DFT results

Task: estimate the DFT (LDA) result for BaMg2Bi2 [P-3m1].
Answer: calculated smallest direct gap 0.618 eV